Simulation summary

| formula | symmetry | system | functional | remark | result | experiment |
|---|---|---|---|---|---|---|
| MgZn5Se6 | No. 156 | - | HSE | - | theoretical minimum direct energy gap 2.554 eV | - |
| Ti4CoPd | No. 65 | - | GGA-PBEsol | - | ΔE_f -0.36 eV atom⁻¹ | - |
| ordered Mg0.75Zn0.25O | No. 12 | -0.75% biaxial strain in the (100) plane | r²SCAN | - | a-axis length 9.914 Å; unit cell dimension b 2.961 Å; lattice parameter c 5.124 Å; volumetric mass density 4.535 g cm⁻³; avg. NN distance r_NN 2.091 Å; smallest first-neighbour distance of oxygen 2.082 Å | - |
| In2Ga2Sb3As | No. 156 | +1.5% biaxial strain in the (0001) plane | DFT-LDA | - | D(E) averaged from about 0.2 eV below to about 0.2 eV above E_F 0.086 states/eV per atom; strain-induced change in total energy 4.287 meV atom⁻¹; average in-plane stress (tensile positive) 1.529 GPa | - |
| NaLiHgF6 | No. 149 | - | PET-MAD-S 1.6 (machine-learned potential) | - | min. optical phonon freq. at Γ (imag. as negative) 108.7 cm-1 | - |
| Sc6TeSe12 | No. 148 | - | GGA-PBEsol | without LO-TO splitting | highest Γ-point phonon frequency 246 cm-1 | - |
| La4CuZn | P4/mmm | - | BEEF-vdW | doubtful | D(E) averaged from about 0.2 eV below to about 0.2 eV above E_F 1.390 states/eV per atom | - |
| Ti3Fe3Ir3InGa2 | No. 44 | - | vdW-DF-C09 | - | D(E) averaged from about 0.4 eV below to about 0.4 eV above E_F 0.409 states/eV per atom | - |
| Sr2HfZr2O8 | C2/m | - | MACE-MPA-0 (machine-learned potential) | - | aggregate shear-wave velocity V_S 2.640 km/s; Θ_D (elastic) 351.7 K | - |
| In2GaAlAs4 | No. 156 | on the lattice of In2GaAlP4 | HSE | - | theoretical E_g 1.04 eV | - |
| germanium diselenide | No. 186 | -3% biaxial strain in the (0001) plane | optPBE-vdW | - | theoretical E_g 0.00 eV | unstrained GeSe2 (amorphous): optical gap = 2.2 eV (optical absorption) |
| MgAl2Se4 | No. 111 | - | PBEsol+D3(BJ) | doubtful | hole effective mass (harmonic mean over directions) 0.881 m₀ | - |